1. stepped silicon (001)-(2×1) surface, nonrebonded SB edge structure, all other surface sites capped by H, reaction SiH3* + H* → SiH2* + H2(g) (elimination from an adsorbed fragment; the group's H leaves with the other site's H) at two neighbouring atoms of a step's edge (Si-SiH3 and Si-H), 4.73 nm² simulation cell: rev-vdW-DF2//r²SCAN+rVV10 (remark: not checked against measurements; other bonds change too; the path's product lies well above the lowest) backward barrier from the adsorbed products 0.26 eV
2. V3Zn2N (P4132), after r2SCAN structural relaxation: r²SCAN ρλ at constant λ 44.7 ×10⁻¹⁶ Ω m²